Computed values

Task: estimate the DFT (r2SCAN) result for Na3Ta2NbN6 (C2/m, #12).
Answer: nearest-neighbour Ta–N distance 2.10 Å, nearest-neighbour Nb–N distance 2.11 Å and nearest-neighbour Na–N distance 2.49 Å

Task: estimate the r²SCAN+rVV10 result for Tl3ScSb2S6 (C2/m).
Answer: nearest-neighbour Sc–S distance 2.61 Å, nearest-neighbour Sb–S distance 2.73 Å and nearest-neighbour Tl–S distance 3.14 Å

Task: estimate the DFT (r2SCAN) result for Co3Al4 (R-3m, #166).
Answer: shortest Co–Co bond length 2.37 Å and nearest-neighbour Co–Al distance 2.38 Å

Task: estimate the DFT (r2SCAN) result for VRu3Ga2 (P4/mmm).
Answer: nearest-neighbour V–Ru distance 2.57 Å and nearest-neighbour Ru–Ga distance 2.58 Å

Task: estimate the r²SCAN+rVV10 result for KAg3Te2 (C2/m, #12).
Answer: nearest-neighbour Ag–Te distance 2.74 Å and nearest-neighbour K–Te distance 3.56 Å

Task: estimate the DFT (r2SCAN) result for Na2Ru(NO)(NO2)4(OH)·2H2O (C2/m, #12).
Answer: nearest-neighbour H–O distance 0.96 Å, nearest-neighbour N–O distance 1.14 Å, nearest-neighbour Ru–N distance 1.75 Å and nearest-neighbour Na–O distance 2.33 Å

Q: What does r²SCAN+rVV10 give for La3ScSe6 (Pnnm, #58)?
A: The nearest-neighbour Sc–Se distance is 2.59 Å and the nearest-neighbour La–Se distance is 2.95 Å.

Task: estimate the r²SCAN+U result for Li3BiMnO6 (C2, #5).
Answer: nearest-neighbour Mn–O distance 1.90 Å, nearest-neighbour Li–O distance 1.96 Å and nearest-neighbour Bi–O distance 2.08 Å

Task: estimate the DFT (r2SCAN) result for Np3Se5 (Pnma).
Answer: nearest-neighbour Np–Se distance 2.81 Å

Q: What does DFT (r2SCAN) give for Li2HfPd2 (I4/mmm)?
A: The shortest Li–Li bond length is 2.72 Å and the nearest-neighbour Hf–Pd distance is 2.77 Å.

Task: estimate the r²SCAN+rVV10 result for Na2CdSnSe4 (I-4).
Answer: nearest-neighbour Sn–Se distance 2.53 Å, nearest-neighbour Cd–Se distance 2.64 Å and nearest-neighbour Na–Se distance 2.82 Å

Q: What does r²SCAN+U give for Ca3CmTi4O12 (Pm, #6)?
A: The nearest-neighbour Ti–O distance is 1.95 Å, the nearest-neighbour Ca–O distance is 2.34 Å and the dNN(Cm–O) is 2.36 Å.

Q: What does DFT (r2SCAN) give for ordered Zn3In0.25Ga1.75 (R-3m, #166)?
A: The nearest-neighbour Zn–Ga distance is 2.57 Å, the shortest Zn–Zn bond length is 2.57 Å, the shortest Ga–Ga bond length is 2.96 Å and the nearest-neighbour In–Ga distance is 3.14 Å.

Task: estimate the r²SCAN+U result for EuMnTeO6 (P312, #149).
Answer: nearest-neighbour Te–O distance 1.93 Å, nearest-neighbour Mn–O distance 1.98 Å and nearest-neighbour Eu–O distance 2.41 Å

Q: What does DFT (r2SCAN) give for MgNiBN (P4/nmm)?
A: The nearest-neighbour B–N distance is 1.38 Å, the nearest-neighbour Ni–B distance is 2.05 Å and the nearest-neighbour Mg–N distance is 2.10 Å.

Q: What does DFT (r2SCAN) give for Mg3OsO6 (R-3, #148)?
A: The nearest-neighbour Os–O distance is 1.91 Å and the nearest-neighbour Mg–O distance is 2.02 Å.

Task: estimate the DFT (r2SCAN) result for YNi4Au (F-43m, #216).
Answer: shortest Ni–Ni bond length 2.43 Å, nearest-neighbour Ni–Au distance 2.87 Å and nearest-neighbour Y–Ni distance 2.87 Å

Task: estimate the DFT (r2SCAN) result for Tb2RuOsP2O2 (P-4m2, #115).
Answer: nearest-neighbour Tb–O distance 2.26 Å, nearest-neighbour Os–P distance 2.32 Å and nearest-neighbour Ru–P distance 2.32 Å

Q: What does DFT (r2SCAN) give for ErIr2Si2 (I4/mmm)?
A: The nearest-neighbour Ir–Si distance is 2.39 Å and the nearest-neighbour Er–Si distance is 3.10 Å.

Q: What does r²SCAN+rVV10 give for Ag2Br3 (C2/m, #12)?
A: The nearest-neighbour Ag–Br distance is 2.66 Å.

Task: estimate the DFT (r2SCAN) result for MgRh6SiSb3 (P-6m2, #187).
Answer: nearest-neighbour Rh–Si distance 2.49 Å, nearest-neighbour Rh–Sb distance 2.57 Å and nearest-neighbour Mg–Sb distance 3.06 Å

Q: What does DFT (r2SCAN) give for Sc6Ga2O (Fm-3m)?
A: The nearest-neighbour Sc–O distance is 2.20 Å and the nearest-neighbour Sc–Ga distance is 3.09 Å.

Task: estimate the DFT (r2SCAN) result for CsGeB3O7 (Pna21, #33).
Answer: nearest-neighbour B–O distance 1.35 Å, nearest-neighbour Ge–O distance 1.73 Å and nearest-neighbour Cs–O distance 2.99 Å

Task: estimate the DFT (r2SCAN) result for BaPdPt2 (R-3m).
Answer: nearest-neighbour Pd–Pt distance 2.71 Å, nearest-neighbour Ba–Pd distance 3.20 Å and nearest-neighbour Ba–Pt distance 3.21 Å

Task: estimate the DFT (r2SCAN) result for Ti4GaC2P (P-6m2, #187).
Answer: nearest-neighbour Ti–C distance 2.12 Å, nearest-neighbour Ti–P distance 2.50 Å and nearest-neighbour Ti–Ga distance 2.82 Å

Task: estimate the DFT (r2SCAN) result for YRu2RhB2 (Cmmm, #65).
Answer: nearest-neighbour Ru–B distance 2.17 Å, nearest-neighbour Rh–B distance 2.22 Å and shortest Y–Y bond length 3.01 Å

Task: estimate the DFT (r2SCAN) result for Y2RuGa8 (P4/mmm, #123).
Answer: nearest-neighbour Ru–Ga distance 2.52 Å, shortest Ga–Ga bond length 2.68 Å and nearest-neighbour Y–Ga distance 2.99 Å

Q: What does DFT (r2SCAN) give for K2(H6TeO6)(NO3)2·2H2O (P21/c)?
A: The nearest-neighbour H–O distance is 0.97 Å, the nearest-neighbour N–O distance is 1.24 Å, the nearest-neighbour Te–O distance is 1.92 Å and the nearest-neighbour K–O distance is 2.65 Å.

Task: estimate the r²SCAN+U+rVV10 result for KBa2CrCl8 (P-1, #2).
Answer: nearest-neighbour Cr–Cl distance 2.34 Å, nearest-neighbour Ba–Cl distance 2.97 Å and nearest-neighbour K–Cl distance 3.04 Å

Q: What does DFT (r2SCAN) give for Cu3Au5 (Cmmm, #65)?
A: The nearest-neighbour Cu–Au distance is 2.63 Å and the shortest Au–Au bond length is 2.78 Å.

Q: What does DFT (r2SCAN) give for RbAu4Ga4 (I4/m)?
A: The nearest-neighbour Au–Ga distance is 2.59 Å and the nearest-neighbour Rb–Au distance is 3.40 Å.

Task: estimate the DFT (r2SCAN) result for Ca2TaPt4Ge3 (P-4m2).
Answer: nearest-neighbour Pt–Ge distance 2.45 Å, nearest-neighbour Ta–Pt distance 2.58 Å and nearest-neighbour Ca–Ge distance 3.12 Å